First-principles data

We ran HSE06 + transition-state theory with a kT/h prefactor on a Si dangling bond (backed by two O and one Si) near the interface of SiO2 on Si(001) (model 2) (0.9 Å into the amorphous SiO2 from interface 1, total charge 0, reaction: Si• + H2 → Si-H + H) (remark: one path at one site in one model; an end point may not be fully relaxed; this method missed its lab check) and found that its base-10 logarithm of the zero-point-corrected forward rate in s⁻¹ at 125 °C is 2.8 and its base-10 logarithm of the zero-point-corrected forward rate in s⁻¹ at 400 °C is 7.2.

We ran HISS + transition-state theory with a kT/h prefactor on an As dangling bond backed by one As atom, one Ga atom and one In atom near the Al2O3 interface with the As-terminated (001) face of In0.5Ga0.5As (1.4 Å into the In0.5Ga0.5As from interface 2, the lower As-terminated (001) face of In0.5Ga0.5As against Al2O3, total charge -1, reaction: As-H + H in a bond of the channel → bare As + H2) (remark: one path at one site in one model; the bonds that change differ from those named; not checked against measurements) and found that its base-10 logarithm of the zero-point-corrected forward rate in s⁻¹ at 125 °C is -5.7, its base-10 logarithm of the zero-point-corrected forward rate in s⁻¹ at 400 °C is 2.1, its common logarithm of the zero-point-corrected back-reaction rate in s⁻¹ at 125 °C is -3.8 and its common logarithm of the zero-point-corrected back-reaction rate in s⁻¹ at 400 °C is 3.2.

We ran RPBE + transition-state theory with a kT/h prefactor on a C_3≡Si• defect near the interface of SiO2 on the polar faces of 4H-SiC (0.8 Å into the 4H-SiC from interface 1, the Si face, (0001), of 4H-SiC against SiO2, total charge 0, reaction: Si-H + NH3 → Si-NH2 + H2) (remark: one path at one site in one model; the bonds that change differ from those named; a higher saddle may be missing; not checked against measurements) and found that its base-10 logarithm of the zero-point-corrected forward rate in s⁻¹ at 125 °C is -11.1, its base-10 logarithm of the zero-point-corrected forward rate in s⁻¹ at 400 °C is -1.1, its common logarithm of the zero-point-corrected back-reaction rate in s⁻¹ at 125 °C is -13.1 and its common logarithm of the zero-point-corrected back-reaction rate in s⁻¹ at 400 °C is -2.2.

We ran r2SCAN + transition-state theory with a kT/h prefactor on the •Si≡Si3 defect near the HfSiO4/Si(001) interface (0.5 Å into the Si from interface 2, the lower (001) face of Si against HfSiO4, total charge 0, reaction: Si• + H2 → Si-H + H) (remark: one path at one site in one model; the released atom ends up bonded, not free; an end point may not be fully relaxed; more than one step, with one saddle converged; the same calculation in HSE06 missed its lab check) and found that its base-10 logarithm of the zero-point-corrected forward rate in s⁻¹ at 125 °C is 1.7 and its base-10 logarithm of the zero-point-corrected forward rate in s⁻¹ at 400 °C is 6.5.

When a-SiO2/a-InGaZnO4 interface with a nearby oxygen vacancy (0.3 Å into the amorphous SiO2 from interface 1, total charge 0, reaction: the O vacancy + H2 → 2 H on its cations) is calculated with HISS + transition-state theory with a kT/h prefactor (remark: one path at one site in one model; may include a change elsewhere in the stack; not checked against measurements), the base-10 logarithm of the zero-point-corrected forward rate in s⁻¹ at 125 °C is -3.1, the base-10 logarithm of the zero-point-corrected forward rate in s⁻¹ at 400 °C is 3.7, the common logarithm of the zero-point-corrected back-reaction rate in s⁻¹ at 125 °C is -18.9 and the common logarithm of the zero-point-corrected back-reaction rate in s⁻¹ at 400 °C is -5.7.

We ran RPBE + transition-state theory with a kT/h prefactor on a Si-centred dangling bond with mixed Si₂O back-bonding near SiO2 on Si-strained Si0.75Ge0.25(001) (0.7 Å into the Si0.75Ge0.25 from interface 2, total charge 0, reaction: Si• + HF → Si-F + H) (remark: one path at one site in one model; the released atom ends up bonded, not free; not checked against measurements) and found that its base-10 logarithm of the zero-point-corrected forward rate in s⁻¹ at 125 °C is 6.2, its base-10 logarithm of the zero-point-corrected forward rate in s⁻¹ at 400 °C is 9.2, its common logarithm of the zero-point-corrected back-reaction rate in s⁻¹ at 125 °C is -5.6 and its common logarithm of the zero-point-corrected back-reaction rate in s⁻¹ at 400 °C is 2.2.

We ran HISS + transition-state theory with a kT/h prefactor on a-Al2O3/a-InGaZn4O7 interface with a nearby oxygen vacancy (6.7 Å into the amorphous InGaZn4O7 from interface 2, total charge 0, reaction: the O vacancy + H2 → 2 H on its cations) (remark: one path at one site in one model; not checked against measurements) and found that its base-10 logarithm of the zero-point-corrected forward rate in s⁻¹ at 125 °C is 3.2 and its base-10 logarithm of the zero-point-corrected forward rate in s⁻¹ at 400 °C is 7.4.

When oxygen vacancy near the Al2O3/Al0.25Ga0.75N(0001) interface (0.8 Å into the amorphous Al2O3 from interface 1, the Ga face, (0001), of Al0.25Ga0.75N against Al2O3, total charge +2, reaction: H in the O vacancy + H on a nearby anion → the vacancy + H2) is calculated with r2SCAN + transition-state theory with a kT/h prefactor (remark: one path at one site in one model; not checked against measurements), the base-10 logarithm of the zero-point-corrected forward rate in s⁻¹ at 125 °C is 0.6 and the base-10 logarithm of the zero-point-corrected forward rate in s⁻¹ at 400 °C is 5.9.

When an O vacancy near the interface of amorphous Al2O3 on amorphous InGa3Zn2O8 (4.9 Å into the amorphous InGa3Zn2O8 from interface 1, total charge +2, reaction: H in the O vacancy + H on a nearby anion → the vacancy + H2) is calculated with HSE06 + transition-state theory with a kT/h prefactor (remark: one path at one site in one model; not checked against measurements), the base-10 logarithm of the zero-point-corrected forward rate in s⁻¹ at 125 °C is 0.5 and the base-10 logarithm of the zero-point-corrected forward rate in s⁻¹ at 400 °C is 5.8.

When an As DB (neighbors: 2 Ga, 1 Al) near the Al2O3/GaAs(001) interface (As-terminated GaAs) (1.0 Å into the GaAs from interface 2, the lower As-terminated (001) face of GaAs against Al2O3, total charge 0, reaction: As• + H2 → As-H + H) is calculated with LC-ωPBE + transition-state theory with a kT/h prefactor (remark: one path at one site in one model; the released atom ends up bonded, not free; not checked against measurements), the base-10 logarithm of the zero-point-corrected forward rate in s⁻¹ at 125 °C is 3.4 and the base-10 logarithm of the zero-point-corrected forward rate in s⁻¹ at 400 °C is 7.5.

We ran r2SCAN + transition-state theory with a kT/h prefactor on a threefold-coordinated Si atom bonded to two Ge and one O close to the interface between a HfO2/SiO2 bilayer and Si0.75Ge0.25(001) epitaxially strained to Si (0.4 Å into the Si0.75Ge0.25 from interface 4, the lower (001) face of Si0.75Ge0.25 against SiO2, total charge 0, reaction: Si-H + HF → Si-F + H2) (remark: one path at one site in one model; not checked against measurements) and found that its base-10 logarithm of the zero-point-corrected forward rate in s⁻¹ at 125 °C is -9.9 and its base-10 logarithm of the zero-point-corrected forward rate in s⁻¹ at 400 °C is -0.3.

We ran r2SCAN+rVV10 + transition-state theory with a kT/h prefactor on an N dangling bond (backed by three Ga) near the interface of SiO2 on the polar faces of Al0.25Ga0.75N (1.0 Å into the Al0.25Ga0.75N from interface 2, the N face, (000-1), of Al0.25Ga0.75N against SiO2, total charge 0, reaction: N• + H2 → N-H + H) (remark: one path at one site in one model; not checked against measurements) and found that its base-10 logarithm of the zero-point-corrected forward rate in s⁻¹ at 125 °C is 9.4, its base-10 logarithm of the zero-point-corrected forward rate in s⁻¹ at 400 °C is 11.1, its common logarithm of the zero-point-corrected back-reaction rate in s⁻¹ at 125 °C is 2.7 and its common logarithm of the zero-point-corrected back-reaction rate in s⁻¹ at 400 °C is 7.1.